DFT results

gas-phase reaction WMeF5 → WF5 + Me | r²SCAN-D4//PBE0-D3(BJ) | bond dissociation enthalpy at 298 K: 209.4 kJ/mol
C in Fd-3m, vacancy of C next to interstitial H, charge -1, spin 1, about C3v symmetry, nucleus: C with 1 H at 1.07 Å and 3 C at 1.51 Å, 2.73 Å from the atom with the most spin | hybrid DFT (HSE06) | principal ¹³C hyperfine value (smallest in size): -8.98 MHz | principal ¹³C hyperfine value (middle in size): -9.43 MHz | principal ¹³C hyperfine value (largest in size): -9.43 MHz | core-polarization part of the isotropic ¹³C hyperfine coupling: 0.34 MHz
Al2O3 in R-3c, corundum-type structure, in tension along [2-1-10], other stresses relaxed | DFT (r2SCAN) (remark: past the first instability in r2SCAN) | true tensile stress (at 15% tensile strain): 41.8 GPa | true tensile stress (at 17.5% tensile strain): 42.2 GPa | true tensile stress (at 20% tensile strain): 40.7 GPa
Ru (0001), bare, reaction AlMe2(OiPr) → AlMe(OiPr)* + Me* (AlMe2(OiPr) = isopropoxodimethylaluminium) at a full inhibitor layer of butanethiol (bound by BuSH → C4H9S* + ½ H2; 5.7 per nm²), less one molecule per cell,, 1.57 nm² cell | optB88-vdW//r²SCAN+rVV10 (remark: not checked against measurements; the top may be a constrained point on the way into the layer) | transition-state energy (relative to the separated reactants): -0.52 eV